Computed values

* ordered In<sub>0.5</sub>Ga<sub>0.5</sub>P<sub>0.5</sub>As<sub>0.5</sub> (R3m), +1.5% biaxial strain parallel to (0001): r²SCAN calculated band gap 0.6 eV
* LaAgPb<sub>5</sub> (P4/mmm): PBE+D3(BJ) calculated band gap 0.0 eV
* LiNbCl<sub>6</sub> (R-3): vdW-DF calculated band gap 2.0 eV
* α-Na<sub>2</sub>MoO<sub>4</sub>: HSE06@PBE calculated band gap 6.3 eV [experimental value: optical gap 4.57 eV (absorption edge from [F(R)hv]^2 plot, UV-Vis diffuse reflectance)]